Computed values

When the band of the O-H stretch of weakly hydrogen-bonded OH bonded to Si (the lower in wavenumber of 2 such; one mode per cell) at the reacting site before the step O-HfI3* + H → O-HfI2* + HI (earlier: HfI4 binds at O-H and loses I as HI) on OH-terminated α-cristobalite SiO2(101) with 4.9 single Si-OH groups per nm² (supercell cross-section 1.6 nm²) is calculated with PBEsol, the average length of the stretching bonds is 0.986 angstrom.